Relaxed structures from a DFT study of these cases:
- C on O's site with added H near the interface of amorphous HfO2 on amorphous In3GaZn2O8
- C on O's site near the interface of amorphous HfO2 on amorphous In3GaZn2O8

They can include metastable forms and reference structures, such as a clean host or a free molecule. Learned potentials proposed many of the starting structures, and made any amorphous part.

A periodic cell (CGa10HHf40In30O159Zn20, charge +4, net moment 1 μB), relaxed in r2SCAN:
261
Lattice="11 0 0 0 11 0 0 0 26.6804" pbc="T T T"
O 4.307 5.752 0.348
In 1.706 9.279 0.309
O 5.08 10.987 0.511
O 3.46 8.271 0.741
Ga 0.818 4.103 0.761
O 10.474 5.396 0.889
In 9.614 1.841 0.974
Zn 5.052 1.871 1.068
O 0.391 7.788 1.143
O 6.958 5.312 1.435
Zn 6.888 7.413 1.443
O 7.402 9.649 1.488
O 8.84 7.348 1.595
In 9.609 9.39 1.823
O 0.544 2.632 1.908
O 0.692 10.214 1.94
O 1.911 5.046 2.028
In 4.827 9.512 1.994
In 1.835 0.973 2.067
In 3.644 6.497 2.151
Zn 7.218 0.402 2.307
In 8.85 5.266 2.318
O 3.54 2.184 2.379
Ga 0.721 6.471 2.43
O 9.229 0.402 2.482
O 6.365 2.246 2.526
Zn 5.902 4.105 2.467
O 9.102 3.202 2.735
O 5.37 7.611 2.776
O 3.121 10.431 2.97
Zn 2.998 3.783 3.331
O 2.107 7.338 3.329
O 4.572 5.003 3.494
O 5.779 10.695 3.545
O 10.5 5.865 3.668
Zn 4.298 0.927 3.764
In 1.549 9.252 3.753
Zn 7.741 2.417 3.93
In 10.95 3.438 3.946
O 10.271 9.073 3.919
O 0.695 1.298 4.216
O 7.875 5.603 4.23
In 9.973 0.127 4.519
In 5.777 6.544 4.656
In 9.244 7.354 4.676
O 8.011 0.656 4.899
O 1.831 3.815 4.876
O 7.282 8.043 4.936
In 6.643 9.906 5.29
O 3.547 1.456 5.413
O 7.016 3.062 5.635
O 9.749 3.621 5.63
O 3.868 6.863 5.731
Ga 8.056 4.62 5.831
O 1.876 9.219 5.818
In 1.556 1.422 6.159
In 2.619 5.224 6.209
O 6.29 5.441 6.36
O 4.751 9.728 6.353
O 10.732 0.105 6.523
Ga 3.406 8.441 6.516
O 9.908 7.927 6.569
Ga 4.272 0.471 6.776
Zn 5.449 3.546 6.78
In 7.634 1.403 6.864
Zn 0.29 9.217 6.933
O 7.481 10.339 7.176
O 5.591 1.551 7.442
O 0.966 5.493 7.41
O 3.798 4.144 7.507
O 8.777 5.283 7.464
In 10.521 3.956 7.628
O 2.757 0.5 7.811
Ga 9.134 7.034 7.92
O 0.82 2.301 7.978
O 9.06 2.267 8.049
Zn 6.433 5.996 8.15
O 2.962 8.122 8.343
In 10.339 0.582 8.576
O 6.367 4.068 8.833
O 7.526 7.536 8.752
O 0.543 9.743 8.878
Zn 1.309 6.533 8.96
In 6.996 9.645 9.013
O 10.36 6.947 9.307
In 2.643 10.037 9.295
Zn 5.387 1.22 9.403
Zn 2.166 2.065 9.352
In 4.383 4.399 9.528
In 8.024 3.223 9.655
O 9.093 9.932 9.663
O 4.887 10.288 9.658
O 7.259 1.146 9.794
O 9.94 4.158 9.892
O 5.328 6.398 9.861
O 4.031 2.412 9.966
O 2.691 5.538 10.127
In 3.607 7.446 10.295
Ga 10.576 8.732 10.252
O 10.231 1.224 10.59
O 1.367 7.781 10.678
O 2.301 0.444 10.751
Ga 9.798 5.885 10.839
In 7.035 7.122 10.933
In 8.446 0.239 11.223
O 1.652 2.924 11.177
O 6.717 9.166 11.168
O 8.049 5.348 11.352
O 9.241 7.689 11.392
In 10.607 3.034 11.643
Ga 5.125 10.049 11.644
Zn 0.721 0.392 11.817
O 3.618 8.913 11.773
O 8.166 2.609 11.893
In 3.548 1.87 11.975
In 2.087 4.774 12.004
O 0.015 9.612 12.057
H 6.513 3.746 12.161
O 10.947 5.183 12.177
O 5.399 0.819 12.298
O 4.121 4.002 12.266
C 7.185 2.997 12.596
In 1.635 8.241 12.712
O 5.993 6.387 12.938
O 10.83 1.547 13.158
In 9.413 8.787 13.174
O 8.227 10.675 13.174
Zn 7.902 5.689 13.307
Ga 4.532 5.368 13.38
O 2.883 6.39 13.357
O 2.642 0.922 13.636
O 6.942 2.581 13.748
O 5.34 9.809 13.721
O 10.965 7.383 13.842
O 1.333 3.87 13.93
O 7.969 7.651 14.113
Zn 6.039 8.033 14.053
Hf 6.406 0.48 14.31
O 9.176 4.683 14.344
Zn 3.443 10.251 14.31
Hf 0.084 5.473 14.397
Zn 9.714 0.791 14.637
Hf 1.226 1.991 14.714
O 2.289 8.657 14.706
O 4.459 5.155 15.222
O 0.413 10.97 15.407
O 8.078 0.409 15.503
O 5.118 2.005 15.51
Hf 3.146 6.983 15.53
O 10.443 2.548 15.621
Zn 8.562 6.884 15.718
O 4.971 7.888 15.699
O 1.559 5.774 15.939
Hf 5.813 3.879 16.129
O 7.17 5.391 16.164
O 3.045 10.576 16.245
O 5.812 10.695 16.193
O 2.48 2.368 16.306
O 10.097 5.928 16.285
O 7.508 2.773 16.444
Hf 9.196 3.916 16.414
Hf 1.24 9.721 16.688
Hf 4.224 0.939 16.973
O 7.588 7.825 17.118
Hf 5.768 8.911 17.245
O 2.467 7.816 17.345
Hf 7.789 0.914 17.403
O 10.73 8.27 17.393
O -0.001 4.096 17.686
Hf 0.641 6.409 17.724
O 9.44 10.643 17.755
Hf 1.836 3.315 17.936
O 5.552 4.314 18.068
O 8.49 4.65 18.243
Hf 7.022 6.029 18.192
O 9.237 2.053 18.307
O 5.931 1.272 18.359
Hf 9.005 8.779 18.448
O 5.28 7.321 18.467
O 4.433 9.942 18.48
O 7.171 9.95 18.547
O 1.275 10.67 18.459
O 3.442 2.048 18.635
O 2.143 5.144 18.746
O 0.92 2.064 19.167
Hf 10.458 0.55 19.299
Hf 9.932 3.682 19.509
O 10.624 5.925 19.517
O 8.197 7.12 19.491
Hf 3.544 8.148 19.451
Hf 5.229 2.897 19.607
O 1.479 7.725 19.779
Hf 2.483 0.721 20.098
O 9.977 9.437 20.067
Hf 5.881 10.633 20.078
O 6.908 2.736 20.49
O 4.56 1.097 20.703
O 9.819 1.936 20.748
Hf 1.479 5.77 20.693
O 3.606 6.562 20.677
O 2.712 9.753 20.736
O 8.657 4.574 20.753
O 5.045 9.018 20.906
O 0.647 0.184 21.023
O 0.438 3.994 21.019
O 4.346 3.798 21.145
Hf 9.247 6.405 21.179
Hf 0.699 9.081 21.261
O 7.338 10.721 21.358
O 2.31 1.966 21.697
O 0.077 6.997 21.907
Hf 0.306 2.152 22.144
O 8.025 7.684 22.114
Hf 7.501 3.633 22.155
Hf 4.341 5.581 22.345
O 6.363 5.323 22.358
O 2.205 5.649 22.563
Hf 4.143 2.189 22.719
Hf 3.886 9.177 22.657
Hf 8.217 9.601 22.685
O 1.963 8.58 22.839
O 10.228 9.428 22.822
O 4.195 0.08 23.109
O 8.775 5.363 23.097
O 6.188 2.408 23.235
O 8.929 2.647 23.306
O 4.804 7.433 23.295
O 4.003 4.064 23.647
O 0.602 0.7 23.745
O 0.461 3.284 23.825
Hf 7.214 6.677 23.847
Hf 1.315 6.896 23.881
O 7.258 8.73 24.257
O 8.628 10.976 24.25
O 3.214 1.859 24.576
Hf 9.739 4.212 24.579
Hf 7.518 1.724 24.716
Hf 10.499 10.268 24.74
O 6.122 0.23 24.921
O 10.888 5.935 24.909
O 3.734 9.229 24.862
O 5.707 5.806 24.989
O 2.797 6.316 25.035
Hf 4.117 0.141 25.3
Hf 1.175 1.9 25.314
O 0.581 8.52 25.261
O 8.016 3.558 25.474
O 8.358 6.341 25.501
Hf 3.85 4.32 25.636
Hf 4.454 7.406 25.653
Hf 7.256 9.922 26.109
O 10.847 0.571 26.234
O 10.579 3.118 26.191
O 9.269 9.179 26.226
O 5.292 3.142 26.337
O 2.148 3.533 26.298
Zn 6.74 4.72 26.31
Hf 9.999 7.139 26.381
O 2.381 0.334 26.523
O 6.053 8.278 26.534
O 7.92 0.988 26.645

A periodic cell (CGa10HHf40In30O159Zn20, charge +3), relaxed in r2SCAN:
261
Lattice="11 0 0 0 11 0 0 0 26.6804" pbc="T T T"
O 7.918 0.996 0.001
O 4.313 5.766 0.345
In 1.699 9.289 0.303
O 5.067 0.014 0.529
O 3.453 8.287 0.737
Ga 0.827 4.11 0.761
O 10.478 5.406 0.901
In 9.622 1.852 0.989
Zn 5.053 1.897 1.075
O 0.382 7.808 1.15
O 6.964 5.332 1.448
Zn 6.893 7.435 1.447
O 7.401 9.656 1.49
O 8.843 7.358 1.63
In 9.604 9.403 1.828
O 0.552 2.645 1.928
O 0.687 10.232 1.942
O 1.916 5.064 2.016
In 4.825 9.525 1.991
In 1.844 0.979 2.05
In 3.637 6.514 2.138
Zn 7.21 0.431 2.273
In 8.851 5.265 2.332
O 3.539 2.195 2.384
Ga 0.713 6.477 2.424
O 9.217 0.412 2.501
Zn 5.906 4.124 2.468
O 6.365 2.271 2.551
O 9.096 3.202 2.764
O 5.357 7.624 2.771
O 3.113 10.438 2.974
Zn 2.996 3.802 3.32
O 2.099 7.35 3.319
O 4.571 5.021 3.486
O 5.783 10.719 3.534
O 10.498 5.878 3.67
Zn 4.293 0.933 3.77
In 1.536 9.26 3.75
O 10.266 9.088 3.925
Zn 7.722 2.421 3.986
In 10.948 3.44 3.967
O 0.659 1.302 4.243
O 7.876 5.596 4.253
In 9.935 0.132 4.539
In 5.767 6.562 4.651
In 9.227 7.359 4.657
O 1.829 3.868 4.848
O 7.272 8.072 4.855
O 7.998 0.688 4.961
In 6.637 9.926 5.286
O 3.506 1.434 5.406
O 9.749 3.639 5.645
O 7.021 3.061 5.706
O 3.851 6.874 5.72
O 1.837 9.196 5.815
Ga 8.037 4.625 5.869
In 1.534 1.345 6.174
In 2.617 5.235 6.218
O 4.721 9.718 6.295
O 6.277 5.481 6.358
O 10.702 0.058 6.532
Ga 3.379 8.443 6.523
O 9.858 7.895 6.561
Ga 4.237 0.444 6.774
Zn 5.441 3.544 6.831
In 7.594 1.38 6.991
Zn 0.265 9.156 6.957
O 7.466 10.293 7.161
O 5.532 1.54 7.42
O 0.95 5.519 7.385
O 3.793 4.19 7.528
O 8.742 5.253 7.515
In 10.542 3.953 7.622
O 2.711 0.431 7.781
O 0.823 2.284 7.944
Ga 9.044 7.036 7.922
O 9.037 2.295 8.131
Zn 6.307 6.03 8.154
O 2.951 8.112 8.337
In 10.34 0.551 8.563
O 7.445 7.548 8.724
O 6.303 4.03 8.775
O 0.546 9.704 8.874
Zn 1.213 6.46 9.005
In 6.985 9.688 9.056
O 10.285 7.011 9.284
In 2.63 10.023 9.332
Zn 5.352 1.22 9.412
Zn 2.096 2.048 9.392
O 7.197 0.872 9.598
In 8.075 3.53 9.631
In 4.35 4.365 9.588
O 4.797 10.294 9.606
O 9.105 9.922 9.703
O 10.131 4.24 9.796
O 5.28 6.346 9.885
O 3.99 2.385 9.951
O 2.631 5.489 10.137
In 3.542 7.381 10.266
Ga 10.546 8.741 10.271
O 10.379 1.185 10.533
O 2.263 0.464 10.745
O 1.254 7.663 10.699
Ga 9.835 5.927 10.833
O 8.054 5.296 11.012
In 7.033 7.092 10.954
In 8.487 0.436 11.142
O 6.541 9.056 11.09
O 1.659 2.941 11.189
O 9.18 7.649 11.449
O 8.327 2.621 11.608
In 10.592 3.043 11.557
O 3.442 8.948 11.604
Ga 5.018 10.003 11.582
Zn 0.727 0.374 11.884
In 3.518 1.874 11.982
H 6.318 2.753 12.015
In 2.065 4.774 12.075
O 0.014 9.586 12.073
O 4.124 4.022 12.216
O 10.886 5.16 12.194
O 5.32 0.751 12.258
C 7.239 2.97 12.557
In 1.607 8.208 12.711
O 6.129 6.36 12.92
O 8.118 10.528 12.935
Zn 7.625 4.853 13.012
O 10.742 1.587 13.127
In 9.404 8.779 13.205
Ga 4.617 5.367 13.331
O 2.984 6.434 13.296
O 2.547 0.92 13.596
O 7.355 2.093 13.625
O 5.218 9.699 13.613
O 10.97 7.35 13.839
O 1.311 3.899 13.923
Zn 6.057 7.991 14.031
Hf 6.587 0.23 14.082
Zn 3.431 10.288 14.297
Zn 9.237 1.587 14.359
O 9.021 4.962 14.379
Hf 0.014 5.441 14.414
O 7.915 8.208 14.446
Hf 1.125 1.926 14.741
O 2.275 8.67 14.698
O 4.502 5.205 15.18
O 8.196 0.376 15.415
O 0.517 0.095 15.515
O 10.335 2.809 15.482
Zn 8.451 6.772 15.49
Hf 3.158 6.999 15.502
O 4.97 2.187 15.628
O 4.982 7.89 15.694
O 1.546 5.819 15.916
O 5.902 10.734 16.142
Hf 5.774 3.926 16.191
O 3.125 10.569 16.235
O 2.32 2.399 16.306
O 7.192 5.404 16.278
O 10.059 5.977 16.343
O 7.486 2.789 16.406
Hf 9.108 4.045 16.501
Hf 1.288 9.768 16.681
Hf 4.303 0.936 16.971
O 7.612 7.791 17.161
Hf 5.832 8.921 17.192
Hf 7.828 0.881 17.289
O 2.54 7.804 17.362
O 10.808 8.301 17.396
O 10.981 4.092 17.708
Hf 0.651 6.426 17.699
O 9.486 10.635 17.731
Hf 1.828 3.317 17.954
O 5.528 4.354 18.131
O 9.25 2.038 18.286
Hf 7.02 6.088 18.253
O 5.983 1.274 18.357
O 8.453 4.632 18.362
Hf 9.049 8.769 18.389
O 5.31 7.35 18.47
O 4.49 9.937 18.462
O 7.221 9.967 18.511
O 1.328 10.673 18.486
O 3.464 2.05 18.614
O 2.145 5.168 18.737
O 0.928 2.057 19.189
Hf 10.467 0.538 19.288
Hf 3.564 8.156 19.404
Hf 9.937 3.656 19.523
O 10.64 5.941 19.53
O 8.23 7.151 19.533
Hf 5.26 2.888 19.599
O 1.497 7.741 19.789
O 10.004 9.442 20.045
Hf 5.926 10.634 20.038
Hf 2.509 0.715 20.073
O 6.936 2.772 20.508
O 4.592 1.089 20.692
Hf 1.491 5.782 20.669
O 3.627 6.569 20.656
O 2.746 9.754 20.733
O 9.835 1.919 20.759
O 8.748 4.562 20.848
O 5.082 9.034 20.905
O 0.675 0.186 21.027
O 0.482 3.984 21.012
O 4.369 3.789 21.149
Hf 9.271 6.422 21.178
Hf 0.718 9.093 21.243
O 7.367 10.734 21.347
O 2.343 1.96 21.69
O 0.087 7.012 21.923
Hf 0.348 2.152 22.116
O 8.048 7.696 22.142
Hf 7.498 3.656 22.175
O 6.369 5.354 22.344
Hf 4.344 5.588 22.319
O 2.217 5.669 22.554
Hf 3.905 9.191 22.627
Hf 4.158 2.194 22.71
Hf 8.222 9.618 22.686
O 1.977 8.595 22.838
O 10.23 9.453 22.822
O 4.215 0.088 23.114
O 8.756 5.379 23.16
O 6.193 2.425 23.268
O 8.908 2.657 23.34
O 4.803 7.439 23.297
O 4.004 4.075 23.64
O 0.621 0.702 23.75
O 0.461 3.278 23.821
Hf 7.212 6.699 23.85
Hf 1.316 6.911 23.865
O 7.248 8.753 24.262
O 8.623 10.988 24.274
O 3.222 1.867 24.577
Hf 9.75 4.207 24.58
Hf 7.518 1.749 24.743
Hf 10.503 10.283 24.733
O 6.125 0.247 24.945
O 10.882 5.95 24.91
O 3.735 9.242 24.862
O 5.707 5.811 24.988
O 2.792 6.327 25.039
Hf 4.122 0.149 25.298
Hf 1.183 1.91 25.311
O 0.581 8.533 25.261
O 8.047 3.566 25.532
O 8.33 6.394 25.543
Hf 3.862 4.333 25.627
Hf 4.449 7.419 25.638
Hf 7.264 9.926 26.105
O 10.847 0.587 26.237
O 10.601 3.129 26.207
O 9.276 9.191 26.239
O 5.307 3.16 26.342
O 2.164 3.539 26.303
Zn 6.758 4.757 26.311
Hf 9.997 7.147 26.383
O 2.381 0.345 26.53
O 6.041 8.297 26.543

A periodic cell (CGa10HHf40In30O159Zn20, net moment 1 μB), relaxed in r2SCAN:
261
Lattice="11 0 0 0 11 0 0 0 26.6804" pbc="T T T"
O 4.321 5.735 0.309
In 1.73 9.268 0.286
O 5.09 10.983 0.499
Ga 0.825 4.091 0.748
O 3.48 8.257 0.716
O 10.483 5.385 0.873
In 9.616 1.832 0.966
Zn 5.07 1.861 1.071
O 0.419 7.763 1.114
O 6.978 5.295 1.425
Zn 6.903 7.396 1.43
O 7.42 9.647 1.477
O 8.854 7.333 1.565
In 9.622 9.375 1.812
O 0.555 2.62 1.897
O 0.708 10.19 1.919
O 1.926 5.034 2.009
In 4.851 9.498 1.975
In 1.838 0.955 2.08
In 3.665 6.48 2.11
Zn 7.232 0.383 2.333
In 8.87 5.252 2.314
O 3.556 2.158 2.385
Ga 0.74 6.46 2.417
O 9.239 0.389 2.484
O 6.385 2.227 2.545
Zn 5.943 4.088 2.484
O 9.104 3.182 2.737
O 5.384 7.592 2.754
O 3.136 10.406 2.955
Zn 3.019 3.775 3.318
O 2.134 7.327 3.296
O 4.588 4.994 3.466
O 5.799 10.665 3.556
O 10.515 5.863 3.653
Zn 4.312 0.891 3.777
In 1.57 9.231 3.763
O 10.286 9.049 3.898
Zn 7.759 2.391 3.982
In 10.964 3.415 3.954
O 0.711 1.27 4.194
O 7.881 5.581 4.218
In 9.976 0.102 4.521
In 5.776 6.54 4.66
In 9.247 7.338 4.683
O 1.857 3.804 4.855
O 7.284 8.046 4.886
O 8.029 0.647 4.961
In 6.661 9.902 5.34
O 3.55 1.374 5.428
O 9.77 3.617 5.627
O 7.043 3.036 5.686
O 3.873 6.839 5.729
Ga 8.063 4.607 5.836
O 1.892 9.136 5.822
In 1.576 1.39 6.152
In 2.627 5.198 6.229
O 4.752 9.68 6.349
O 6.3 5.434 6.35
O 10.771 0.07 6.492
O 9.884 7.95 6.56
Ga 3.419 8.392 6.579
Ga 4.256 0.405 6.83
Zn 5.482 3.525 6.859
Zn 0.322 9.171 6.943
In 7.632 1.384 6.988
O 7.485 10.304 7.225
O 5.568 1.516 7.427
O 8.798 5.309 7.42
O 0.968 5.54 7.382
O 3.804 4.135 7.521
In 10.535 3.98 7.652
O 2.719 0.393 7.822
O 0.865 2.32 7.914
Ga 9.126 7.048 7.928
O 9.093 2.292 8.098
Zn 6.435 5.978 8.156
O 2.986 8.061 8.399
In 10.375 0.564 8.514
O 6.362 4.015 8.806
O 7.53 7.505 8.756
O 0.545 9.709 8.849
Zn 1.338 6.61 8.943
In 7.045 9.598 9.1
O 10.375 6.982 9.287
Zn 5.42 1.204 9.425
Zn 2.135 2.017 9.352
In 2.641 9.951 9.382
In 4.352 4.384 9.57
O 4.903 10.274 9.585
O 7.294 1.116 9.68
O 9.098 9.96 9.706
In 8.033 3.31 9.78
O 10.039 4.233 9.799
O 5.324 6.34 9.788
O 4.018 2.372 9.889
O 2.642 5.583 10.1
Ga 10.54 8.732 10.241
O 10.511 1.153 10.478
In 3.671 7.371 10.459
O 1.33 7.851 10.701
O 2.337 0.443 10.766
Ga 9.765 5.858 10.827
O 1.675 2.963 11.148
In 6.972 6.964 11.092
O 6.609 9.01 11.142
In 8.602 0.498 11.173
O 8 5.163 11.281
O 9.143 7.603 11.345
In 10.656 2.995 11.579
Ga 5.104 10.026 11.556
O 8.591 2.592 11.74
O 3.518 9.02 11.669
Zn 0.767 0.323 11.828
In 3.566 1.903 11.923
O 3.989 4.09 12.019
In 2.037 4.843 12.016
O 10.863 9.618 12.029
O 5.443 0.799 12.12
O 10.904 5.203 12.178
H 6.091 3.129 12.452
O 5.391 6.668 12.584
In 1.451 8.296 12.754
O 8.121 10.663 12.982
Zn 8.137 4.014 13.063
In 9.199 8.756 13.091
O 10.893 1.455 13.166
Ga 4.987 5.007 13.258
C 6.285 3.468 13.47
O 2.261 6.416 13.466
O 2.763 1.027 13.651
O 5.267 9.835 13.687
O 10.747 7.525 13.908
O 1.305 3.857 13.956
Zn 5.851 7.97 13.959
Hf 6.494 0.392 14.05
O 7.737 7.776 14.096
Zn 3.445 10.319 14.34
O 5.804 2.354 14.352
O 9.362 4.6 14.406
Hf 0.165 5.617 14.371
Zn 9.824 0.713 14.721
Hf 1.249 2.007 14.69
O 2.283 8.742 14.671
O 4.383 5.3 15.038
O 8.11 0.373 15.388
Hf 3.128 6.961 15.382
O 0.501 10.912 15.37
Zn 8.438 6.796 15.519
O 10.484 2.41 15.703
O 4.892 8.008 15.669
Hf 5.889 3.944 15.751
O 1.575 5.794 15.985
O 5.787 0.098 16.116
O 7.048 5.497 16.243
O 10.083 6.002 16.249
O 2.46 2.253 16.341
O 3.117 10.634 16.268
O 7.553 2.832 16.36
Hf 9.321 3.9 16.393
Hf 1.343 9.736 16.683
O 7.618 7.981 17.019
Hf 4.218 1.034 17.146
O 4.814 3.104 17.125
Hf 5.796 9.03 17.142
Hf 7.777 0.978 17.294
O 2.477 7.85 17.31
O 10.777 8.33 17.386
O 0.077 4.128 17.64
Hf 0.644 6.469 17.694
O 9.471 10.74 17.669
Hf 1.912 3.331 17.924
O 8.604 4.709 18.174
Hf 7.127 6.091 18.229
O 9.213 2.11 18.292
Hf 9.015 8.868 18.328
O 5.292 7.595 18.403
O 4.439 10.148 18.45
O 6.001 1.299 18.46
O 7.192 10.06 18.469
O 1.3 10.731 18.471
O 3.361 2.042 18.812
O 2.173 5.162 18.761
O 5.827 4.897 18.99
O 0.868 2.162 19.167
Hf 10.46 0.603 19.255
Hf 5.269 3.078 19.438
Hf 3.571 8.235 19.386
Hf 9.981 3.712 19.462
O 10.66 5.914 19.507
O 8.327 7.239 19.468
O 1.465 7.754 19.743
O 9.994 9.528 19.998
Hf 5.92 10.773 20.054
Hf 2.479 0.74 20.162
O 6.823 2.633 20.54
Hf 1.503 5.805 20.647
O 3.622 6.656 20.63
O 9.791 1.98 20.735
O 8.641 4.585 20.693
O 2.696 9.755 20.733
O 4.521 1.069 20.779
O 5.049 9.107 20.856
O 0.619 0.224 21.034
O 4.304 3.767 21.119
O 0.422 4.04 21.061
Hf 9.277 6.401 21.133
Hf 0.683 9.108 21.207
O 7.361 10.726 21.379
O 2.28 1.993 21.756
O 0.085 7.022 21.886
Hf 0.273 2.19 22.128
Hf 7.517 3.582 22.08
O 8.032 7.661 22.092
Hf 4.377 5.553 22.214
O 6.392 5.277 22.365
O 2.252 5.683 22.521
Hf 3.901 9.171 22.597
Hf 4.162 2.201 22.657
Hf 8.216 9.576 22.672
O 1.963 8.602 22.818
O 10.226 9.43 22.802
O 4.171 0.069 23.121
O 8.823 5.357 23.066
O 6.203 2.412 23.262
O 8.947 2.633 23.296
O 4.814 7.414 23.251
O 4.032 4.099 23.605
O 0.594 0.708 23.742
O 0.462 3.296 23.835
Hf 7.246 6.636 23.812
Hf 1.344 6.907 23.835
O 8.628 10.953 24.25
O 7.271 8.694 24.256
O 3.238 1.891 24.573
Hf 9.738 4.23 24.569
Hf 7.534 1.721 24.694
Hf 10.509 10.268 24.718
O 3.758 9.217 24.846
O 6.135 0.217 24.908
O 10.925 5.939 24.888
O 5.752 5.813 24.987
O 2.803 6.324 25.025
O 0.591 8.524 25.243
Hf 4.124 0.143 25.265
Hf 1.183 1.902 25.297
O 8.031 3.544 25.477
O 8.405 6.294 25.471
Hf 3.857 4.304 25.586
Hf 4.478 7.395 25.603
Hf 7.265 9.913 26.093
O 10.85 0.565 26.224
O 10.586 3.111 26.187
O 9.28 9.164 26.212
O 5.295 3.139 26.338
O 2.155 3.542 26.279
Zn 6.736 4.696 26.304
Hf 10.026 7.133 26.355
O 2.389 0.324 26.493
O 6.058 8.278 26.539
O 7.926 0.978 26.635
